Simulation summary

At the r2SCAN+rVV10//rev-vdW-DF2 level, the reaction MoCp2Cl2* → MoCpCl2* + (Cp)* on Mo(110) precovered with 11.4 H per nm² (slab cell with a surface area of 1.75 nm²) (remark: the same calculation in rev-vdW-DF2 missed its lab check on clean surfaces' barriers; an adsorbed state may be short-lived; DFT didn't follow the whole path) shows an activation barrier from the adsorbed reactant of 1.38 eV.
At the RPBE//rev-vdW-DF2 level, the elementary step CF3CO* + * → CCF3* + O* on Ir(100) shows an activation barrier from the adsorbed reactant of 0.62 eV.
At the RPBE//rev-vdW-DF2 level, the reaction Rh(C2H4)2(acac)* → Rh(C2H4)2* + acac* on Rh(111) precovered with 5.7 NH per nm² (1.57 nm² cell, acac: acetylacetonate) (remark: the barrier may be far too high, as the path may not begin at the reactant's lowest pose; the reactant is unbound in this method, so this means little) shows an activation barrier from the adsorbed reactant of 2.67 eV.
At the rev-vdW-DF2 level, the dissociation step CF(a) → C(a) + F(a) on Ru(0001) with a pre-existing adlayer of 5.9 I atoms per nm² (slab cell with a surface area of 1.02 nm²) (remark: this method missed its lab check on clean surfaces' barriers) shows an activation barrier from the adsorbed reactant of 1.10 eV, a reverse activation barrier from the separately adsorbed products of 1.25 eV and an energy of the transition state less that on the clean surface, both relative to the gas of 0.58 eV.
At the optB88-vdW//rev-vdW-DF2 level, the reaction Cu(dmap)2* → Cu(dmap)* + dmap* on Al/Cu-terminated η2-CuAl(001) (axes b < c < a) (dmap: 1-dimethylamino-2-propoxide) (remark: the same calculation in rev-vdW-DF2 missed its lab check; the saddle has no imaginary mode on a rigid slab; it probably has a faster way to split) shows an activation barrier from the adsorbed reactant of 0.60 eV and an energy of the transition state relative to the gas-phase reactant of -4.69 eV.